{"formula": "SiH3Cl* → SiH3* + Cl* on Ni/Si-terminated NiSi(111) with 2.6 preadsorbed PF3 per nm²", "case": "1.16 nm² cell", "xc": "rev-vdW-DF2", "remark": "this method missed its lab check on clean surfaces' barriers", "reverse activation barrier from the separately adsorbed products [eV]": 2.01}
{"formula": "dissociation of adsorbed SiH3CH3 into SiH2CH3* and H* on Ni-terminated δ-Ni2Si(100) (lattice parameters b < a < c) bearing 13.4 Si atoms per nm²", "case": "1.05 nm² cell", "xc": "RPBE//rev-vdW-DF2", "remark": "the surface itself rearranges", "reverse activation barrier from the separately adsorbed products [eV]": 2.00, "energy of the transition state relative to the gas-phase reactant [eV]": 0.87}
{"formula": "SiHCl3* → SiHCl2* + Cl* over RuSi(110) in the CsCl structure type, Ru/Si-terminated, carrying 2.1 TMM/nm²", "case": "0.97 nm² cell, tmm: trimethylenemethane", "xc": "optB88-vdW//rev-vdW-DF2", "remark": "the same calculation in rev-vdW-DF2 missed its lab check on clean surfaces' barriers", "reverse activation barrier from the separately adsorbed products [eV]": 1.86, "energy of the transition state relative to the gas-phase reactant [eV]": 0.09}
{"formula": "HCl* → Cl* + H* on CoAl(110) (Al/Co-terminated) with 7.7 Cl/nm² preadsorbed", "case": "0.91 nm² cell", "xc": "RPBE//rev-vdW-DF2", "remark": "the saddle is mainly another motion than the bond's breaking", "reverse activation barrier from the separately adsorbed products [eV]": 1.30}
{"formula": "the reaction HCOOH* → HCO* + OH* on Rh(211) precovered with 1.7 (MeCp) per nm²", "case": "1.78 nm² cell", "xc": "r²SCAN+rVV10//rev-vdW-DF2", "remark": "the same calculation in rev-vdW-DF2 missed its lab check on clean surfaces' barriers; the layer rearranges into a lower form than its reference; the layer has a lower arrangement that the search missed; the slab's lower magnetic state isn't used", "reverse activation barrier from the separately adsorbed products [eV]": 1.26}
{"formula": "the reaction SiH2Cl2* → SiHCl2* + H* on Si-terminated C54-TiSi2(111) precovered with 1.7 C6H6 per nm²", "case": "1.82 nm² cell", "xc": "r²SCAN+rVV10//rev-vdW-DF2", "remark": "the same calculation in rev-vdW-DF2 missed its lab check on clean surfaces' barriers", "reverse activation barrier from the separately adsorbed products [eV]": 0.56, "energy of the transition state relative to the gas-phase reactant [eV]": -0.57}
{"formula": "SiH2I2* dissociation into SiHI2* and H* on Si-terminated CoSi2(111) with 6.3 preadsorbed I atoms per nm²", "case": "1.12 nm² cell", "xc": "r²SCAN+rVV10//rev-vdW-DF2", "remark": "the same calculation in rev-vdW-DF2 missed its lab check on clean surfaces' barriers; the layer rearranges into a lower form than its reference; the layer has a lower arrangement that the search missed", "reverse activation barrier from the separately adsorbed products [eV]": 1.11}
{"formula": "elementary step SiH3CH3* → SiH2CH3* + H* on NbSi2(10-12) (Si termination) with N(CH3)2 pre-adsorbed at 3.9 per nm²", "case": "1.53 nm² cell", "xc": "r²SCAN+rVV10//rev-vdW-DF2", "remark": "the same calculation in rev-vdW-DF2 missed its lab check on clean surfaces' barriers; the surface itself rearranges; the layer rearranges into a higher form than its reference, and a lower one may exist", "reverse activation barrier from the separately adsorbed products [eV]": 1.09}
{"formula": "the reaction Si2H6* → SiH3SiH2* + H* on Ru(10-15) precovered with 2.4 Me-amd per nm²", "case": "1.69 nm² cell, Me-amd: N,N'-dimethylacetamidinate", "xc": "optB88-vdW//rev-vdW-DF2", "remark": "the same calculation in rev-vdW-DF2 missed its lab check on clean surfaces' barriers; an adsorbate has partly split; an adsorbed state may be short-lived", "reverse activation barrier from the separately adsorbed products [eV]": 0.61}
{"formula": "the reaction AlH(CH3)2* → Al(CH3)2* + H* on Al/Ir-terminated IrAl(110) precovered with 15.6 Ir per nm²", "case": "1.02 nm² cell", "xc": "r²SCAN+rVV10//rev-vdW-DF2", "remark": "the same calculation in rev-vdW-DF2 missed its lab check on clean surfaces' barriers; an adsorbed state may be short-lived", "reverse activation barrier from the separately adsorbed products [eV]": 0.62}
{"formula": "the reaction CH3CH(CH2)CH3* → CH3C(CH2)CH3* + H* on Al-terminated θ-CuAl2(001) precovered with 8.2 N per nm²", "case": "1.46 nm² cell", "xc": "r²SCAN+rVV10//rev-vdW-DF2", "remark": "the same calculation in rev-vdW-DF2 missed its lab check on clean surfaces' barriers; the surface itself rearranges; the layer rearranges into a higher form than its reference, and a lower one may exist; the layer rearranges into a lower form than its reference; the layer has a lower arrangement that the search missed; the search may have missed a lower arrangement of the layer; may include a further rebuilding of the surface", "reverse activation barrier from the separately adsorbed products [eV]": 1.05}
{"formula": "the reaction Si2H6* → SiH3SiH2* + H* on Si-terminated Mo3Si(110) precovered with 5.9 I per nm²", "case": "1.35 nm² cell", "xc": "RPBE//rev-vdW-DF2", "remark": "getting through the layer probably has a higher barrier", "reverse activation barrier from the separately adsorbed products [eV]": 0.29, "energy of the transition state relative to the gas-phase reactant [eV]": 1.34}
{"formula": "Mo(C6H6)* → Mo* + C6H6* on Mo(321) with 16.2 preadsorbed O atoms per nm²", "case": "1.11 nm² cell", "xc": "optB88-vdW//rev-vdW-DF2", "remark": "the same calculation in rev-vdW-DF2 missed its lab check on clean surfaces' barriers; the surface itself rearranges; the layer rearranges into a higher form than its reference, and a lower one may exist; a lower path may have been missed; only an estimate, as no saddle converged; the top lies below the separated reactants or products", "reverse activation barrier from the separately adsorbed products [eV]": -0.15}
{"formula": "the reaction SiF4* → SiF3* + F* on Si-terminated tetragonal WSi2(112) precovered with 14.5 Si per nm²", "case": "1.24 nm² cell", "xc": "r²SCAN+rVV10//rev-vdW-DF2", "remark": "the same calculation in rev-vdW-DF2 missed its lab check on clean surfaces' barriers; the surface itself rearranges; an adsorbed state may be short-lived; the barrier may be far too high, as the path may not begin at the reactant's lowest pose; the search may have missed a lower arrangement of the layer; DFT didn't follow the whole path", "reverse activation barrier from the separately adsorbed products [eV]": 1.80}
{"formula": "reaction N2H4* → 2 NH2* on Ir(111) precovered with 1.9 hfac per nm²", "case": "1.61 nm² cell, hfac: hexafluoroacetylacetonate", "xc": "rev-vdW-DF2", "remark": "this method missed its lab check on clean surfaces' barriers; the layer rearranges into a higher form than its reference, and a lower one may exist; the barrier may be too low, as DFT didn't follow the whole path", "reverse activation barrier from the separately adsorbed products [eV]": 1.28}
{"formula": "HI dissociation (HI* → H* + I*) on TaSi2(10-12), Si terminated, at an I precoverage of 6.5 per nm²", "case": "1.53 nm² cell", "xc": "optB88-vdW//rev-vdW-DF2", "remark": "the same calculation in rev-vdW-DF2 missed its lab check on clean surfaces' barriers; the surface itself rearranges; the barrier may be too high, as the path starts above the reactants' lowest state; the layer rearranges into a higher form than its reference, and a lower one may exist; the search may have missed a lower arrangement of the layer", "reverse activation barrier from the separately adsorbed products [eV]": 0.99}
{"formula": "elementary step Si2H6(ads) + Cl(ads) → SiH3SiH2(ads) + HCl(ads) on CoSi(100) (Co/Si termination) precovered with 8.5 Cl atoms/nm²", "case": "1.17 nm² cell", "xc": "RPBE//rev-vdW-DF2", "remark": "the surface itself rearranges; the layer rearranges into a higher form than its reference, and a lower one may exist", "reverse activation barrier from the separately adsorbed products [eV]": 1.55}
{"formula": "AlH(CH3)2* → Al(CH3)2* + H* on Cl-precovered Al/Rh-terminated RhAl(110) (5.9 Cl/nm²)", "case": "1.01 nm² cell", "xc": "RPBE//rev-vdW-DF2", "remark": "the layer rearranges into a higher form than its reference, and a lower one may exist", "reverse activation barrier from the separately adsorbed products [eV]": 0.18, "energy of the transition state relative to the gas-phase reactant [eV]": -0.91}
{"formula": "HI dissociation (HI* → H* + I*) on Al3Ta(110), Al terminated, at an I precoverage of 6.5 per nm²", "case": "1.4 nm² cell", "xc": "optB88-vdW//rev-vdW-DF2", "remark": "the same calculation in rev-vdW-DF2 missed its lab check on clean surfaces' barriers; the surface itself rearranges; the layer rearranges into a lower form than its reference; the layer rearranges into a higher form than its reference, and a lower one may exist; an adsorbed state may be short-lived; the layer has a lower arrangement that the search missed; the products may have a lower form, or attract", "reverse activation barrier from the separately adsorbed products [eV]": 0.96}